Simulation summary

PBE0-D3(BJ)//ωB97X-D3(BJ) run on gas-phase dissociative ionization e⁻ + AlH2Et → AlHEt + H⁺ + 2 e⁻ (remark: not checked against measurements) finished: thermochemical threshold Eth(0 K) = 17.01 eV
LDA run on Ruddlesden-Popper phase Sr2TiO4 with 2 Ba substituted for Sr in a cell of 4 formula units, lowest arrangement found, stress-free, space group Pmma, the ideal Ruddlesden-Popper cell's axes a ≤ b (remark: the same calculation in r2SCAN+rVV10 missed its lab check) finished: soft-mode wavenumber along a = 92 cm⁻¹, soft TO mode frequency for E ∥ b = 92 cm⁻¹, soft phonon frequency for polarization along c = 214 cm⁻¹, soft-mode share of the a-axis lattice permittivity = 0.11, fractional soft-mode contribution to ε_ion along b = 0.11, fractional soft-mode contribution to ε_ion along c = 0.37
PBEsol ΔSCF on r²SCAN+rVV10 geometries run on (101)-oriented α-cristobalite SiO2 with a single-silanol surface concentration of 4.9 × 10¹⁴ cm⁻², In atom (bonded to 3 C, and to O of the surface) of intact adsorbed InEt3, coverage 0.61 × 10¹⁴ cm⁻² (remark: not checked against measurements) finished: core-level In 3d5/2 binding-energy shift (relative to In bonded to 3 C in gaseous InEt3) = -1.07 eV
rev-vdW-DF2 run on clean monoclinic HfO2(-111), ordered monolayer of the carboxylic acid C11H5F17O2 (R-COOH → RCOO* + H*, R = 1H,1H,2H,2H-perfluorodecyl, H* on a surface anion), 3.44 molecules/nm², 3 per cell (remark: this kind of calculation missed its lab check; such tilts were far too large) finished: mean polar angle of the tail axes w.r.t. the surface normal = 35 deg
RPBE run on BaAg5 (P6/mmm) (remark: not checked against measurements) finished: product of bulk resistivity and electron mean free path for current along a, with constant mean free path = 22.1 ×10⁻¹⁶ Ω m², c-axis ρ₀λ figure of merit in the constant-mean-free-path approximation = 9.04 ×10⁻¹⁶ Ω m², direction-averaged ρ₀λ product (constant mean free path approximation) = 14.9 ×10⁻¹⁶ Ω m²
LAK on r²SCAN geometries run on non-crystalline InGaZnO4, O atom (bonded to 1 In, 2 Ga and 1 Zn at 1.85 to 2.40 Å), no defects, quench #2 (remark: such values missed their lab check; a learned potential made the glass) finished: oxygen-17 quadrupolar coupling C_Q = 3.44 MHz
r²SCAN+rVV10//rev-vdW-DF2 run on loss of one H atom from adsorbed CH3 to the Ni(111) surface, leaving CH2* and H* (remark: the same calculation in rev-vdW-DF2 missed its lab check) finished: activation energy from the adsorbed reactant = 0.74 eV
r²SCAN run on Cr3Si-type SnMo3 (remark: not checked against measurements) finished: dimensionless electron–phonon coupling λel-ph = 0.476, transport electron-phonon coupling constant λtr = 0.465, ω_log = 20.4 meV